Task: estimate the r2SCAN+U result for Fe2GeNi3O8 (R-3m).
Answer: volumetric mass density 5.68 g/cm³ and energy above the lowest-energy combination of other phases 15 meV/atom

Task: estimate the DFT-r2SCAN result for MoNi3Ti4 (P4/mmm).
Answer: cell volume per atom 14.0 A^3/atom

Task: estimate the DFT-r2SCAN result for AlCCoMn2 (P4/mmm).
Answer: formation energy -0.12 eV per atom

Task: estimate the r2SCAN+rVV10 result for AlBi2Nd (P3).
Answer: volumetric mass density 8.12 g/cm³, energy above the lowest-energy combination of other phases 54 meV/atom and total DOS at the Fermi energy 0.27 per eV per atom

Task: estimate the DFT-r2SCAN result for antiperovskite Mn3PtN (Pm-3m).
Answer: volumetric mass density 9.77 g/cm³, energy above the lowest-energy combination of other phases -45 meV/atom, crystal binding energy relative to isolated atoms 4.69 eV per atom and total DOS at the Fermi energy 0.35 per eV per atom

Q: What does r2SCAN+U give for AlBeCoO4 (Pnma)?
A: The cell volume per atom is 8.1 A^3/atom.

Task: estimate the r2SCAN+rVV10 result for CoGaSb2 (P21).
Answer: formation energy -0.05 eV per atom

Task: estimate the DFT-r2SCAN result for TiVMn2 (Fm-3m).
Answer: calculated bandgap 0.00 eV

Q: What does r2SCAN+U give for CuFeRh2O5 (P-6m2)?
A: The calculated bandgap is 0.49 eV.

Q: What does DFT-r2SCAN give for Sr5C2Te (Cm)?
A: The cell volume per atom is 38.9 A^3/atom.

Q: What does DFT-r2SCAN give for Mn3FeTe6 (P-31c)?
A: The calculated bandgap is 0.00 eV.

Task: estimate the DFT-r2SCAN result for ZrTi2C (P3m1).
Answer: volumetric mass density 5.24 g/cm³, energy above the lowest-energy combination of other phases 38 meV/atom, crystal binding energy relative to isolated atoms 6.19 eV per atom and total DOS at the Fermi energy 0.59 per eV per atom

Task: estimate the DFT-r2SCAN result for AgGePd3 (Pbcm).
Answer: formation energy -0.27 eV per atom

Task: estimate the DFT-r2SCAN result for HfSn3 (Cmmm).
Answer: formation energy -0.14 eV per atom

Task: estimate the DFT-r2SCAN result for As2B4C4Ca3Fe2 (C2).
Answer: net magnetic moment μ 0.00 Bohr magnetons per atom

Q: What does DFT-r2SCAN give for GeScTa6 (P-1)?
A: The volumetric mass density is 13.50 g/cm³, the energy above the lowest-energy combination of other phases is 61 meV/atom, the crystal binding energy relative to isolated atoms is 7.15 eV per atom and the total DOS at the Fermi energy is 1.04 per eV per atom.

Task: estimate the r2SCAN+U result for gallium monofluoride (P4/nmm).
Answer: cell volume per atom 16.1 A^3/atom

Q: What does DFT-r2SCAN give for CaMnO6YZr (Cc)?
A: The calculated bandgap is 0.00 eV.

Q: What does LDA+U give for Cu2O3Ra (I4_1/amd)?
A: The turn angle per unit length of the magnetic spiral by the generalized Bloch theorem (GBT) is 365 ° per nm.

Task: estimate the r2SCAN+rVV10 result for Hg3MgO4 (P-1).
Answer: calculated direct gap E_g^dir 1.27 eV

Task: estimate the r2SCAN+U result for IrNi3O6 (R3).
Answer: net magnetic moment μ 0.30 Bohr magnetons per atom

Q: What does DFT-r2SCAN give for GaO2Sr3 (P-6m2)?
A: The volumetric mass density is 4.73 g/cm³, the energy above the lowest-energy combination of other phases is 246 meV/atom, the crystal binding energy relative to isolated atoms is 4.22 eV per atom and the total DOS at the Fermi energy is 0.28 per eV per atom.

Task: estimate the AFQMC on cohesion (with the RPA's size correction) result for Pb3Ti2O7 (I4/mmm).
Answer: atomisation energy per atom calculated with AFQMC 5.36 eV per atom and relative correlation contribution to the cohesive energy 50 %

Task: estimate the r2SCAN+rVV10 result for RuSb4Y3 (P6_3/mmc).
Answer: net magnetic moment μ 0.00 Bohr magnetons per atom